Calculations on a Cl atom (bonded to C of the surface; accepting an H bond from O) of reacted Cl2 (split into CH3Cl (with CH3 from the slab, with no bond to the surface) and Cl (on Si)) on α-cristobalite SiO2(101) with 2.4 OSiMe3 and 2.4 OH per nm² (coverage 0.61 per nm²) with PBEsol ΔSCF on r2SCAN+rVV10 geometries (remark: not checked against measurements; one of several forms of this termination; other products may be lower) yield a Cl 2p3/2 CLS vs. Cl-bonded Cl in gas-phase Cl2 of -2.78 eV.